Computed values

At the PBEsol level, half-Heusler TiCoSb (F-43m, #216) (-3% uniaxial deformation along [110]) shows a volume of 16.2 Å³ per atom.
At the PBEsol level, B2 CoTi (Pm-3m) shows a volume of 12.7 Å³ per atom.
At the SevenNet-l3i5+D3(BJ) (machine-learned potential) level, He (Pm-3n) shows a volume of 29.3 Å³ per atom.
At the MACE-MPA-0 (machine-learned potential) level, the Ti-Co-Al compound TiCoAl (I4mm, #107) (-1% uniaxial deformation along [001]) shows a volume of 13.8 Å³ per atom.